{"formula": "InCa4Sb", "sg": "P4/mmm", "case": "Cd_Sb defect, 1 in 4", "xc": "r2SCAN meta-GGA", "density of states within about 0.4 eV of the Fermi level [states/eV per atom]": 0.522}
{"formula": "CaAu6Zn6", "sg": "P6/mmm", "case": "neutral N interstitial, 39-atom cell", "xc": "HSE12", "density of states within about 0.4 eV of the Fermi level [states/eV per atom]": 0.256}
{"formula": "La2Zn3Al6", "sg": "P-62m", "xc": "mBEEF", "density of states within about 0.4 eV of the Fermi level [states/eV per atom]": 0.286}
{"formula": "Zr4Sc", "sg": "C2/m", "case": "Zr_i^{0} defect, 30-atom cell", "xc": "HSEsol", "density of states within about 0.4 eV of the Fermi level [states/eV per atom]": 1.011}
{"formula": "InIrCa2N", "sg": "P4/mmm", "xc": "DFT-LDA", "density of states within about 0.4 eV of the Fermi level [states/eV per atom]": 0.453}
{"formula": "Mo5Ti2Ta", "sg": "P42/mmc", "xc": "HISS", "density of states within about 0.4 eV of the Fermi level [states/eV per atom]": 0.901}
{"formula": "Ga2Mo2C", "sg": "P63/mmc", "xc": "HSE12", "density of states within about 0.4 eV of the Fermi level [states/eV per atom]": 0.282}
{"formula": "U4Re7Si6", "sg": "Im-3m", "case": "neutral Si vacancy, 34-atom cell", "xc": "r²SCAN+D3(BJ)", "density of states within about 0.4 eV of the Fermi level [states/eV per atom]": 0.888}
{"formula": "Cu6NiPt", "sg": "C2/m", "case": "Pt_Cu^{0} defect (next to 8 Cu, 3 Ni and 1 Pt), 32-atom cell", "xc": "HSE06 hybrid DFT", "density of states within about 0.4 eV of the Fermi level [states/eV per atom]": 0.288}
{"formula": "Sn3Nb4", "sg": "I4/mmm", "case": "Ga_Sn defect (14-fold site), 1 in 15", "xc": "rev-vdW-DF2", "density of states within about 0.4 eV of the Fermi level [states/eV per atom]": 0.587}
{"formula": "NiCo8", "sg": "I4/mmm", "xc": "GGA-PBEsol", "density of states within about 0.4 eV of the Fermi level [states/eV per atom]": 1.130, "spin polarisation near the Fermi level [%]": -62.38, "largest spin moment on one atom [μB]": 1.677}
{"formula": "MoTi2ZrN2", "sg": "P2/m", "case": "O_N defect (next to 4 Ti and 2 Zr), 1 in 8", "xc": "GGA-PBEsol", "density of states within about 0.4 eV of the Fermi level [states/eV per atom]": 0.514}
{"formula": "Ta4Hf3C7", "sg": "C2/m", "xc": "GGA-PBEsol", "density of states within about 0.4 eV of the Fermi level [states/eV per atom]": 0.243}
{"formula": "TiMo2", "sg": "Fd-3m", "case": "Mn substituting for Mo, 1 in 16", "xc": "r2SCAN meta-GGA", "density of states within about 0.4 eV of the Fermi level [states/eV per atom]": 0.643}
{"formula": "Al4CoSc2Ge2", "sg": "I4/mmm", "xc": "HSE06 hybrid DFT", "density of states within about 0.4 eV of the Fermi level [states/eV per atom]": 0.227}
{"formula": "Y3Ca", "sg": "P-6m2", "xc": "GGA-PBEsol", "density of states within about 0.4 eV of the Fermi level [states/eV per atom]": 1.646}